First-principles data

Formula & Space group & Case & Functional & Result & observed \\
\hline
trigonal IrBa2I2 & P-3m1 & - & vdW-DF-cx & density 5.78 g/cm³; energy above competing phases 589 meV/atom; states at Fermi level 1.53 per eV per atom & - \\
rhombohedral CsGeCl$_3$ & #160 & - & r2SCAN+rVV10 & density 3.37 g/cm³; energy above competing phases -16 meV/atom; cohesive energy 3.35 eV/atom & CsGeCl3 (hexagonal): density 3.15 g/cm³ (298 K) \\
KBeP & #129 & - & r2SCAN+rVV10 & density 2.28 g/cm³; energy above competing phases 82 meV/atom; cohesive energy 3.29 eV/atom & - \\
Rb2Zn3O4 & C2/c & - & DFT-r2SCAN & density 5.15 g/cm³; energy above competing phases -28 meV/atom; cohesive energy 3.48 eV/atom & - \\
Cu$_2$Al$_3$Ge & #160 & - & DFT-r2SCAN & density 4.95 g/cm³; cohesive energy 3.87 eV/atom; states at Fermi level 0.26 per eV per atom & - \\
Ta$_4$WC$_5$ & #87 & - & DFT-r2SCAN & density 14.67 g/cm³; energy above competing phases 91 meV/atom; cohesive energy 8.28 eV/atom; states at Fermi level 0.33 per eV per atom & - \\
NaLiWO4 & P4122 & - & DFT-r2SCAN & density 5.45 g/cm³; energy above competing phases 22 meV/atom; cohesive energy 5.50 eV/atom & - \\
Ba2CuSi & Pmmn & - & DFT-r2SCAN & density 4.94 g/cm³; energy above competing phases 29 meV/atom; cohesive energy 3.46 eV/atom; states at Fermi level 0.51 per eV per atom & - \\
Th3WN6 & P1 & - & DFT-r2SCAN & density 10.73 g/cm³; energy above competing phases 288 meV/atom; cohesive energy 6.82 eV/atom & - \\
CeSiO4 & I41/amd & - & DFT-r2SCAN & density 5.06 g/cm³; energy above competing phases 22 meV/atom; cohesive energy 6.68 eV/atom & - \\
Lu2TeO6 & P321 & - & DFT-r2SCAN & density 8.09 g/cm³; cohesive energy 5.86 eV/atom & - \\
C54 TiSi$_2$ & #70 & - & DFT-r2SCAN & density 4.12 g/cm³; energy above competing phases 23 meV/atom; cohesive energy 5.20 eV/atom; states at Fermi level 0.35 per eV per atom & density 4.15 g/cm³ (orthorhombic, theoretical density) \\
HoIrGa & #62 & - & DFT-r2SCAN & density 12.70 g/cm³; energy above competing phases -27 meV/atom; states at Fermi level 0.51 per eV per atom & - \\
NaOH & #62 & - & DFT-r2SCAN & density 2.23 g/cm³; cohesive energy 3.51 eV/atom & NaOH (Cmcm): density 2.03 g/cm³, cohesive energy 999.75 kJ/mol (enthalpy of atomisation at 298 K) \\
MgZr2N3 & Immm & - & DFT-r2SCAN & density 5.94 g/cm³; energy above competing phases 14 meV/atom; cohesive energy 6.30 eV/atom; states at Fermi level 0.20 per eV per atom & - \\
La$_3$GdO$_6$ & #6 & - & DFT-r2SCAN & density 7.00 g/cm³; energy above competing phases 17 meV/atom; cohesive energy 6.96 eV/atom & - \\
Li$_4$TiS$_4$ & #82 & spin polarisation off & r2SCAN+rVV10 & density 1.94 g/cm³; cohesive energy 4.07 eV/atom & - \\
Ba3GeO5 & P4/ncc & - & DFT-r2SCAN & density 5.97 g/cm³; energy above competing phases -12 meV/atom; cohesive energy 5.43 eV/atom & Ba3GeO5 (tetragonal): density 5.79 g/cm³ \\
KIrB & #194 & - & DFT-r2SCAN & density 7.02 g/cm³; energy above competing phases 176 meV/atom; cohesive energy 4.82 eV/atom; states at Fermi level 0.19 per eV per atom & - \\
NaMgScBr6 & C2 & - & r2SCAN+rVV10 & density 3.62 g/cm³; energy above competing phases 22 meV/atom; cohesive energy 3.60 eV/atom & - \\
BaFeO3 & P-3m1 & - & r2SCAN+U & density 5.67 g/cm³ & BaFeO3 (perovskite type): density 6.303 g/cm³ (X-ray cell volume) \\
Be4P6N12S & Cm & - & DFT-r2SCAN & density 2.98 g/cm³; energy above competing phases 289 meV/atom; cohesive energy 4.77 eV/atom & - \\
Ba$_2$Ni$_3$ & #164 & - & DFT-PBEsol & density 5.61 g/cm³; states at Fermi level 0.89 per eV per atom & - \\
CsNi$_2$Se$_2$ & #139 & - & DFT-PBE & density 5.79 g/cm³; energy above competing phases 77 meV/atom; cohesive energy 3.61 eV/atom; states at Fermi level 0.92 per eV per atom & - \\
Ag$_{11}$Sb & #166 & - & DFT-r2SCAN & density 10.07 g/cm³; energy above competing phases 22 meV/atom; cohesive energy 2.82 eV/atom; states at Fermi level 0.25 per eV per atom & - \\
YBiV$_2$O$_8$ & #119 & - & DFT-r2SCAN & density 5.29 g/cm³; energy above competing phases 5 meV/atom; cohesive energy 5.91 eV/atom & - \\
Na$_3$POS$_3$ & #36 & - & DFT-r2SCAN & density 2.07 g/cm³; cohesive energy 3.66 eV/atom & - \\
GaHfTe & #129 & - & r2SCAN+rVV10 & density 9.83 g/cm³; energy above competing phases 96 meV/atom; cohesive energy 4.73 eV/atom; states at Fermi level 0.42 per eV per atom & - \\
Ni3Sb & Pmmn & - & DFT-r2SCAN & density 9.87 g/cm³; energy above competing phases 27 meV/atom; cohesive energy 4.23 eV/atom; states at Fermi level 0.70 per eV per atom & - \\
CuCr$_2$O$_7$ & #15 & - & r2SCAN+U & density 3.03 g/cm³; energy above competing phases 10 meV/atom & - \\
Lu$_2$Te$_3$ & #70 & - & r2SCAN+rVV10 & density 7.49 g/cm³; cohesive energy 4.89 eV/atom & density 7.8 g/cm³ (orthorhombic, 298 K) \\
Re$_2$RuOs$_2$ & #40 & - & DFT-PBEsol & density 20.24 g/cm³; states at Fermi level 0.70 per eV per atom & - \\